We ran ωB97M-V/SMD//B3LYP-D4 with 12 explicit outer waters on the aqueous equilibrium [Ce(H2PO4)(H2O)8]³⁺ ⇌ [Ce(H2PO4)(OH)(H2O)6]²⁺ + H2O + H⁺ (ligand, in any protonation state: phosphate) (remark: this method missed its lab check; the method's mean absolute error on like measurements is 1.6 log units) and found that its pKa (25 °C) is -2.2 and its Δ_rG° at 25 °C is -12.4 kJ mol⁻¹. We ran LC-ωPBE-D3(BJ)/SMD//B3LYP-D4 with no outer waters and a literature proton hydration energy on the loss of H⁺ and H2O from the neutral complex [TiF(OH)3(H2O)2] to form [TiF(OH)4]⁻ in water (remark: the same calculation in ωB97M-V/SMD missed its lab check; the method's mean absolute error on like measurements is 4.1 log units) and found that its pKa (25 °C) is 7.0. When the reaction [Ag(NH3)(H2O)]⁺(aq) ⇌ [Ag(NH3)(OH)](aq) + H⁺(aq) is calculated with ωB97M-V/SMD//B3LYP-D4 with 12 explicit outer waters (remark: this method missed its lab check; the method's mean absolute error on like measurements is 1.6 log units), the pKa (25 °C) is 7.8 and the Δ_rG° at 25 °C is 44.5 kJ mol⁻¹. When [LaF(H2O)8]²⁺ = [LaF(OH)(H2O)6]⁺ + H2O + H⁺ (aqueous) is calculated with r²SCAN-D4/SMD//B3LYP-D4 with 12 explicit outer waters (remark: the same calculation in ωB97M-V/SMD missed its lab check; the method's mean absolute error on like measurements is 2.6 log units), the pKa (25 °C) is 7.4. We ran ωB97M-V/SMD//B3LYP-D4 with 12 explicit outer waters plus a DLPNO-CCSD(T) correction found without them on the reaction [InF2(H2O)4]⁺(aq) ⇌ [InF2(OH)(H2O)3](aq) + H⁺(aq) (remark: the same calculation in ωB97M-V/SMD missed its lab check; the method's mean absolute error on like measurements is 1.9 log units) and found that its pKa (25 °C) is 7.5. When the reaction [TaF(OH)4(H2O)](aq) ⇌ [TaF(OH)5]⁻(aq) + H⁺(aq) is calculated with DLPNO-CCSD(T)/CBS//B3LYP-D4 plus ωB97M-V/SMD solvation with no outer waters and a literature proton hydration energy (remark: the same calculation in ωB97M-V/SMD missed its lab check; the method's mean absolute error on like measurements is 4.4 log units), the pKa (25 °C) is 5.7. When the aqueous equilibrium [Fe(C2H7O7P2)(H2O)4]²⁺ + H2O ⇌ [Fe(C2H7O7P2)(OH)(H2O)4]⁺ + H⁺ (ligand, in any protonation state: 1-hydroxyethane-1,1-diphosphonate) is calculated with ωB97M-V/C-PCM//B3LYP-D4 with no outer waters and a literature proton hydration energy (remark: the same calculation in ωB97M-V/SMD missed its lab check), the pKa (25 °C) is -6.4. We ran LC-ωPBE-D3(BJ)/SMD//B3LYP-D4 with no outer waters and a literature proton hydration energy on the aqueous equilibrium [Zr(OH)(H2O)6]³⁺ + H2O ⇌ [Zr(OH)2(H2O)6]²⁺ + H⁺ (remark: the same calculation in ωB97M-V/SMD missed its lab check; the method's mean absolute error on like measurements is 4.1 log units) and found that its pKa (25 °C) is -0.8. When the reaction [HfCl3(OH)(H2O)2](aq) ⇌ [HfCl3(OH)2(H2O)]⁻(aq) + H⁺(aq) is calculated with ωB97M-V/SMD//B3LYP-D4 with 12 explicit outer waters (remark: this method missed its lab check; the method's mean absolute error on like measurements is 1.6 log units), the pKa (25 °C) is 2.9 and the Δ_rG° at 25 °C is 16.5 kJ mol⁻¹. When the reaction [RuF3(H2O)3](aq) ⇌ [RuF3(OH)(H2O)2]⁻(aq) + H⁺(aq) is calculated with LC-ωPBE-D3(BJ)/SMD//B3LYP-D4 with no outer waters and a literature proton hydration energy (remark: the same calculation in ωB97M-V/SMD missed its lab check; the method's mean absolute error on like measurements is 4.1 log units), the pKa (25 °C) is 8.0. We ran ωB97M-V/C-PCM//B3LYP-D4 with no outer waters and a literature proton hydration energy on H2O uptake by the [Ge(C2H4NO2)(OH)4]⁻ anion in aqueous solution yielding the [Ge(C2H4NO2)(OH)5]²⁻ dianion and H⁺ (ligand, in any protonation state: glycinate) (remark: the same calculation in ωB97M-V/SMD missed its lab check) and found that its pKa (25 °C) is 21.8. We ran ωB97M-V/SMD//B3LYP-D4 with no outer waters and a literature proton hydration energy on the aqueous equilibrium HBr ⇌ Br⁻ + H⁺ (remark: this method missed its lab check; the method's mean absolute error on like measurements is 3.0 log units) and found that its pKa (25 °C) is -6.2 and its Δ_rG° at 25 °C is -35.1 kJ mol⁻¹.